[SG4] O (oxygen) (Pnnm): calculated band gap = 3.83 eV
[r2SCAN] Mn5Pt (P-62m): calculated band gap = 0.00 eV
[WC] AuCu2Ag (I-4m2): calculated band gap = 0.00 eV
[PBEsol+DMFT] PdCo2PtGe2 (P3m1): calculated band gap = 0.00 eV